amorphous Ga-Zn oxide (Ga:Zn = 1:1), O atom (bonded to 2 Ga and 2 Zn; 3.89 Å from the defect) at interstitial H (charge -1; as a hydroxyl; nearest metals Ga at 2.4 Å, Ga at 2.6 Å, Zn at 2.7 Å, Ga at 2.8 Å and Ga at 2.8 Å) by DFT (r2SCAN) (remark: not checked against measurements; a learned potential made the glass; metals trap two of the electrons; without the cell's charged background, about 0.2 eV higher per unit of positive charge; with the core hole its sign may differ) -> O 1s binding energy shift in the initial-state approximation, relative to the O mean in the pristine film 0.37 eV, O 1s BE shift (initial state only, same atom, defective minus pristine) -0.15 eV